DFT results

Within harmonic transition-state theory on r²SCAN+rVV10//rev-vdW-DF2, chlorine loss from adsorbed SiCl2CH3 (SiCl2CH3* → SiClCH3* + Cl*) on the Mo/Si-terminated (110) slab of tetragonal MoSi2 (remark: the same calculation in rev-vdW-DF2 missed its lab check on barriers) is found to have a base-10 logarithm of the forward reaction rate constant in s⁻¹ at 200 °C of 12.6, a base-10 logarithm of the forward reaction rate constant in s⁻¹ at 300 °C of 12.7, a base-10 logarithm of the forward reaction rate constant in s⁻¹ at 400 °C of 12.8 and a log10 of the reverse rate constant in s⁻¹ at 300 °C, per site at unit coverages of 9.1. H interstitial near the interface of a-SiO2 and the (-201) face of β-phase Ga2O3 (0.1 Å into the β-Ga2O3 from interface 2, bonded to 1 O at charge +1, bonded to 1 Ga at charge -1) was studied in HSE06 (remark: one site in one model; its depth differs with its charge), where its net spin magnetic moment in charge state -1 equals 0.00 μB, its d_min of the H atom (bond to Ga, q = -1) equals 1.536 Å and its IAO-based partial atomic charge on H at total charge -1 equals -0.12 e.